DFT results

When Pb2SnSTe2 in P3m1 is calculated with r²SCAN+rVV10, the computed lowest direct bandgap is 0.535 eV.
We ran HSE06 on CsRbCdMg2O4 in Cm, #8 and found that its computed lowest direct bandgap is 3.080 eV.
When AlSnTe3 (aluminum tin telluride) in P-31m, #162 ((0001) plane strained biaxially by +1%) is calculated with HSE06, the computed lowest direct bandgap is 1.266 eV.
When Ba3Sr3As2PBr3 in Cm (+2.4% biaxial strain in the (010) plane) is calculated with N12-SX, the computed lowest direct bandgap is 2.086 eV.